First-principles data

We ran PBEsol on Ca2GaSi3 in Pmm2 and found that its heat of formation is -0.4 eV atom⁻¹.
We ran SOGGA on AlRuGa in Pmmm and found that its heat of formation is -0.4 eV atom⁻¹.